Computed values

We ran PBEsol on monoclinic Sc2InAlN4 [C2/m, #12] (remark: without LO-TO splitting) and found that its ω_max(Γ) is 649 cm⁻¹.

When GaAl4As4Bi [I-4m2] is calculated with r2SCAN (remark: without LO-TO splitting), the ω_max(Γ) is 378 cm⁻¹.

We ran PBEsol on trigonal Cd7HgSe8 [P3m1, #156] (remark: without LO-TO splitting) and found that its ω_max(Γ) is 198 cm⁻¹.

When monoclinic LaHS2 [P2_1/m, #11] is calculated with PBEsol+D3 (remark: without LO-TO splitting), the ω_max(Γ) is 2525 cm⁻¹.

We ran r2SCAN+rVV10 on ZrWSeTe3 [P3m1] (remark: without LO-TO splitting) and found that its ω_max(Γ) is 264 cm⁻¹.

When HfTeHBr [R3m] is calculated with HSE06+D3(BJ) (remark: without LO-TO splitting), the ω_max(Γ) is 1171 cm⁻¹.

We ran r2SCAN on orthorhombic Al4As3Sb [Pmm2, #25] (external pressure of 1.5 GPa) (remark: without LO-TO splitting) and found that its ω_max(Γ) is 388 cm⁻¹.

When tetragonal HfV2In4 [I4/mmm, #139] is calculated with PBEsol (remark: without LO-TO splitting), the ω_max(Γ) is 265 cm⁻¹.